Compound & Symmetry & Theory & Shear modulus [GPa] & Young's modulus [GPa] & Poisson ratio & Density [g/cm³] & Hydrostatic bulk modulus [GPa] & Universal anisotropy index \\
\hline
Mg3Pt2Au & P4/mmm & r²SCAN & 50.1 & 132 & 0.31 & 11.3 & 118 & 1.2 \\